DFT results

* BPSG with an atomic ratio B:P:Si = 3:2:14 (modeled as Si₂₈B₆P₄O₇₅), reaction P=O + H2O → P(OH)-OH of one molecule with one P=O bond, at one 1.45 Å bond picked as typical, with the attacked P bonded to O at 1.45, O at 1.57, O at 1.57 and O at 1.58 Å, and the double bond's O to P at 1.45 Å, the 1st of 2 such: rev-vdW-DF2 on r2SCAN+rVV10 geometries (remark: barely checked against measurements; the glass is a bond-switching model; other bonds change too; probably about 0.2 eV too low, to judge by coupled cluster on molecules; includes the molecule's move from another atom, where it may react more easily) E_act with respect to the molecule's most favorable state next to the bond 1.35 eV
* Si(100)-(2×1):H with one H per dimer atom, reaction AcOH → OAc* + H* (by O-H scission, opening one of the surface's Si-Si bonds; AcOH = acetic acid), surface cell area 1.18 nm²: optB88-vdW//r2SCAN+rVV10 (remark: r2SCAN+rVV10 missed its lab check on barriers) activation barrier from the adsorbed state 1.45 eV, apparent activation energy relative to the separated reactants 1.03 eV
* clean (110) facet of Mo, reaction Mo(NMe2)4 → Mo(NMe2)3* + NMe2* (Mo(NMe2)4 = tetrakis(dimethylamido)molybdenum) at a full inhibitor layer of aniline (bound by aniline → C6H6N* + ½ H2; 2.6 per nm²), less one molecule per cell,, surface cell area 1.54 nm²: optB88-vdW//r2SCAN+rVV10 (remark: not checked against measurements; an unconfirmed saddle; its electronic state is in doubt) activation barrier from the adsorbed state 1.33 eV
* chlorinated m-HfO₂(1̄11) with 9.2 Cl/nm², ligand transfer Cl* + BBr3 → Br* + BClBr2, which hands Br to a top Hf atom (originally bonded to 4 O and 3 Cl), 1.31 nm² supercell: ωB97M-V//r2SCAN+rVV10 (remark: r2SCAN+rVV10 missed its lab check on barriers; a lower path may exist; includes the strain of a crowded layer) activation energy from the adsorbed state 1.66 eV, ETS relative to the separated reactants 1.20 eV, overall activation barrier including product desorption (maximum energy increase from any state to a subsequent one) 1.66 eV
* amorphous WO3 with 4.1 OH per nm² (a model of tungsten's native oxide), carrying the product of Mo(CO)6 → Mo(CO)5* + CO, reaction Mo(CO)5* + H2 → Mo(CO)5(H2) (which leaves the surface), surface cell area 1.46 nm²: rev-vdW-DF2//r2SCAN+rVV10 (remark: not checked against measurements; one patch of a glass that a learned potential made; the precursor's own reaction is doubtful) activation barrier from the adsorbed state 0.60 eV, apparent activation energy relative to the separated reactants 0.48 eV, energy change of reaction from isolated reactants to adsorbed products 0.03 eV, net reaction energy with reactants and products at infinite separation 0.50 eV, desorption energy of the gaseous by-product 0.46 eV
* β-Si₃N₄(0001) surface terminated with 6.0 OH nm⁻² and 6.0 NH nm⁻², reaction C3H9Si* + H2 → C3H10Si + H* at a full inhibitor layer of (dimethylamino)trimethylsilane (bound by SiMe3(NMe2) + H* → SiC3H9* + C2H7N; 2.0 per nm²), surface cell area 1.50 nm²: ωB97M-V//r2SCAN+rVV10 (remark: r2SCAN+rVV10 missed its lab check on layers' densities and losses; the slab has a lower form) activation barrier from the adsorbed state 2.78 eV, apparent activation energy relative to the separated reactants 2.74 eV, energy change of reaction from isolated reactants to adsorbed products 0.98 eV, net reaction energy with reactants and products at infinite separation 1.49 eV, desorption energy of the gaseous by-product 0.51 eV
* clean Si(001)-2x1, one subsurface P just under the site, reaction AsH3(g) → AsH2* + H* (dissociative adsorption) at the two atoms of one dimer (bare Si and bare Si), 2.36 nm² supercell: HSE06-D3(BJ)//r2SCAN+rVV10 (remark: r2SCAN+rVV10 missed its lab check on barriers; a lower path may exist; its electronic state is in doubt; the adsorbed state is at another site) activation energy from the adsorbed state 0.58 eV
* OH/H-terminated Ge(100)-(2×1), one of each per dimer, with all OH groups on the same side of the dimer row, reaction O-H* + Ti(OiPr)4 → O-Ti(OiPr)3* + iPrOH (first ligand exchange), 1.28 nm² supercell: RPBE//r2SCAN+rVV10 (remark: r2SCAN+rVV10 missed its lab check on barriers; crowded by its periodic images) activation energy from the adsorbed state 0.57 eV, TS energy vs. separated reactants 1.02 eV, reverse activation energy from the adsorbed products 0.33 eV
* amorphous SiO2 with 4.1 OH per nm², reaction O-H* + O-ZnMe* → (O)2Zn* + CH4 (later ligand exchange; following O-H* + ZnMe2 → O-ZnMe* + CH4; the grafted Zn is bonded to one O of the surface), 1.45 nm² cell: ωB97M-V//r2SCAN+rVV10 with a CCSD(T) cluster correction (remark: r2SCAN+rVV10 missed its lab check on barriers; may be largely strain; one patch of a glass that a learned potential made) Ea 1.29 eV, reverse activation energy from the adsorbed products 1.41 eV
* clean Ge(001)-(2×1) surface with Si as the topmost atomic layer, reaction AsH3(g) → AsH2* + H* (dissociative adsorption) at the two atoms of one dimer (bare Si and bare Si), 2.56 nm² supercell: HSE06-D3(BJ)//r2SCAN+rVV10 (remark: r2SCAN+rVV10 missed its lab check on barriers) activation energy from the adsorbed state 0.57 eV, TS energy vs. separated reactants -0.56 eV, reverse barrier 2.03 eV
* amorphous Al₂O₃ surface with an OH density of 7.2 nm⁻², reaction Ru(chd)(CO)3 → Ru(chd)(CO)2* + CO (Ru(chd)(CO)3 = tricarbonyl(1,3-cyclohexadiene)ruthenium), surface cell area 1.11 nm²: r2SCAN+rVV10 (remark: this method missed its lab check on barriers; one patch of a glass that a learned potential made; other bonds change too; the slab has a lower form) activation barrier from the adsorbed state 1.49 eV, apparent activation energy relative to the separated reactants 0.55 eV
* hydroxylated (1̄11) surface of monoclinic ZrO₂, with 4.5 bridging OH groups per nm², reaction HfCpCl3 → Hf(C5H5)Cl2* + Cl* (HfCpCl3 = trichloro(cyclopentadienyl)hafnium), surface cell area 1.33 nm²: r2SCAN+rVV10 (remark: this method missed its lab check on barriers; includes a rearrangement of the surface) activation barrier from the adsorbed state 0.79 eV
* amorphous TiO2 with 4.1 OH per nm², reaction O-H* + HfCp2Cl2 → O-Hf(C5H5)2Cl* + HCl (HfCp2Cl2 = dichlorobis(cyclopentadienyl)hafnium), 1.46 nm² cell: HSE06-D3(BJ)//r2SCAN+rVV10 (remark: r2SCAN+rVV10 missed its lab check on barriers; a lower path may exist; one patch of a glass that a learned potential made; the saddle covers only part of the step) activation barrier from the adsorbed state 0.74 eV, apparent activation energy relative to the separated reactants -0.92 eV
* H-terminated In₀.₅Ga₀.₅P(001)-(2×2), reaction Al(CH3)3(g) + H* → Al(CH3)2* + CH4(g) (exchange with a surface group; the molecule's C atom bonds to the surface group's H atom, and the rest of the molecule stays on the surface) at a surface P atom, one H per dimer, 1.28 nm² cell: HSE06-D3(BJ)//r2SCAN+rVV10 (remark: not checked against measurements; one random arrangement of the alloy) activation energy from the adsorbed state 0.90 eV, TS energy vs. separated reactants -0.44 eV, reverse activation energy from the adsorbed products 0.95 eV
* bare TiN(100), reaction HfCp2Me2 → Hf(C5H5)Me2* + C5H5* (HfCp2Me2 = bis(cyclopentadienyl)dimethylhafnium), 1.16 nm² cell: r2SCAN+rVV10 (remark: this method missed its lab check on barriers) activation barrier from the adsorbed state 1.28 eV, apparent activation energy relative to the separated reactants 0.28 eV
* amorphous Ta₂O₅ surface with an OH density of 4.7 nm⁻², reaction C5H13O2Si* + H2 → C5H14O2Si + H* at a full inhibitor layer of trimethoxy(propyl)silane (bound by Si(nPr)(OMe)3 + H* → SiC5H13O2* + CH4O; 1.6 per nm²), surface cell area 1.27 nm²: ωB97M-V//r2SCAN+rVV10 (remark: r2SCAN+rVV10 missed its lab check on layers' densities and losses; one patch of a glass that a learned potential made; the slab has a lower form) activation barrier from the adsorbed state 2.56 eV, apparent activation energy relative to the separated reactants 2.48 eV, energy change of reaction from isolated reactants to adsorbed products 1.33 eV, net reaction energy with reactants and products at infinite separation 2.59 eV, desorption energy of the gaseous by-product 1.26 eV
* clean (110) facet of Cu, reaction aniline → C6H6N* + H* (by C-H scission), surface cell area 1.08 nm²: rev-vdW-DF2//r2SCAN+rVV10 (remark: r2SCAN+rVV10 missed its lab check on barriers) activation barrier from the adsorbed state 1.30 eV, apparent activation energy relative to the separated reactants 0.07 eV
* InF₃ (011̄2) surface, ligand transfer F* + Si(CH3)4 → CH3* + SiF(CH3)3, which hands CH3 to a top In atom (originally bonded to 6 F), 1.17 nm² supercell: r2SCAN+rVV10 (remark: this method missed its lab check on barriers; a lower path may exist) activation energy from the adsorbed state 0.87 eV, ETS relative to the separated reactants 0.43 eV, reverse activation energy from the adsorbed products 1.49 eV, overall activation barrier including product desorption (maximum energy increase from any state to a subsequent one) 1.05 eV
* 4H-SiC(0001), with one OH on each top Si atom, reaction OH* + BuSH → SBu* + H2O (BuSH = butanethiol), 0.98 nm² cell: optB88-vdW//r2SCAN+rVV10 (remark: r2SCAN+rVV10 missed its lab check on barriers; a higher saddle may lie on the way; on the hexagonally stacked one of this polytype's two terraces) activation barrier from the adsorbed state 3.24 eV, apparent activation energy relative to the separated reactants 2.60 eV
* clean (0001) facet of Ru, reaction MoCl5 → MoCl4* + Cl* at a full inhibitor layer of butylphosphonic acid (bound by BuPO3H2 → PC4H10O3* + ½ H2; 5.7 per nm²), surface cell area 1.57 nm²: optB88-vdW//r2SCAN+rVV10 (remark: not checked against measurements; from a constrained structure, not a true saddle; the adsorbed precursor is ionized, so this holds only at about one per cell; the inhibitors move aside, over an unknown barrier; the reference layer relaxed to a lower form) activation barrier from the adsorbed state 5.97 eV
* bare rutile SnO2(110), etch step CH3Cl(g) → CH3 (on 1 O) + Cl (on 1 Sn) (CH3Cl breaking its C-Cl bond), 1.29 nm² cell: r2SCAN+rVV10 (remark: not checked against measurements; sensitive to the slab's thickness) activation energy from the adsorbed state 1.11 eV, ETS (relative to separated reactants) 0.09 eV, reverse barrier 2.29 eV
* monolayer MoS2, with one top S in 16 missing, etch step HCl(g) → Cl (on 1 Mo) + H (on 2 Mo) (HCl splitting its H-Cl bond, starting over Mo and S), 1.40 nm² supercell: HSE06-D3(BJ)//r2SCAN+rVV10 (remark: not checked against measurements) activation energy from the adsorbed state 0.78 eV, ETS relative to the separated reactants 0.44 eV, reverse barrier 0.69 eV, effective activation energy Ea,eff (largest uphill climb from any state to a later one) 0.78 eV
* H-covered AlN(0001̄) surface, reaction In(CH3)3(g) + H* → In(CH3)2* + CH4(g) (exchange with a surface group; the molecule's C atom bonds to the surface group's H atom, and the rest of the molecule stays on the surface) at a surface N atom, H coverage of 3/4 monolayer, surface supercell of 1.00 nm²: HSE06-D3(BJ)//r2SCAN+rVV10 (remark: not checked against measurements) activation energy from the adsorbed state 1.42 eV, TS energy vs. separated reactants -0.55 eV, reverse activation energy from the adsorbed products 1.15 eV
* hydrogenated amorphous silicon carbonitride (SiCN:H) with 39% H (modelled as Si36N22C28H54), reaction Si-C + H2O → Si-OH + H-C of one molecule with one Si-C bond, at the bond with the lowest transition state found: rev-vdW-DF2 on r2SCAN+rVV10 geometries (remark: barely checked against measurements; the glass is a bond-switching model; probably about 0.2 eV too low, to judge by coupled cluster on molecules) E_act with respect to the molecule's most favorable state next to the bond 1.02 eV